Simulation summary

formula & space group & case & functional & remark & result \\
\hline
GaAl₅P₆ & P3m1 & - & DFT-HSE06 & - & calculated smallest direct gap 3.085 eV \\
LiTlCl₂ & Cmcm & - & WC & - & harmonic mean of the directional hole effective masses 1.018 mₑ \\
Ta₅Co & Cmmm & - & MACE-MPA-0 (machine-learned potential) & - & lowest optical phonon frequency at Γ (imaginary shown as negative) 77.81 cm-1 \\
Sn₃Ge₈C & P3m1 & - & DFT (LDA) & - & atomic volume 22.7 Å3/atom \\
HfPtSSe₃ & Pm & - & rVV10 & - & E_f -0.81 eV/atom \\
PbSn₅S₆ & C2/m & - & DFT-r2SCAN & - & E_f -0.46 eV/atom \\
ScZrMo₄ & F4̄3m & - & optB88-vdW & - & atomic volume 18.1 Å3/atom \\
TiMo2 & Cmme & - & DFT-HSE06 & - & near-Fermi-level density of states (DOS, window half-width ≈ 0.2 eV) 0.866 states/eV per atom \\
SrPtZn2 & R-3m & on the lattice of SrPtAl2 & DFT-HSE06 & - & calculated band gap 0.00 eV \\
In₃P₂As & P6₃mc & - & TM & doubtful: it includes the strain energy of another functional's geometry & E_f -0.16 eV/atom \\
Hg₃BeSe₂Te₂ & Pmm2 & - & DFT-HSE06 & - & calculated band gap 0.59 eV \\
Ti₆HfV₂In₃ & Cmmm & - & DFT (LDA) & - & near-Fermi-level density of states (DOS, window half-width ≈ 0.4 eV) 1.252 states/eV per atom \\
NbCoSi & F4̄3m & - & DFT-PBEsol & without LO-TO splitting & highest Γ-point phonon frequency 341 cm-1 \\
Nb₂WAu₂ & I4/mmm & - & DFT (LDA) & - & atomic volume 16.5 Å3/atom \\
TaWGeSi₃ & P4mm & - & DFT-HSE06 & - & atomic volume 14.3 Å3/atom \\
titanium orthosilicate (TiSiO₄) & Cmmm & - & PBE0 & - & calculated band gap 3.43 eV \\